Compound, Space group, Functional, N(E_F) [per eV per atom]
PdCuP, "F-43m, #216", r2SCAN meta-GGA, 0.48
Eu3Mg5Si5, "Pnma, #62", r2SCAN meta-GGA, 0.14
Ba5GaAt5, "C2/m, #12", r²SCAN+rVV10, 0.12
CaFeB, "P4/nmm, #129", r²SCAN+rVV10, 0.56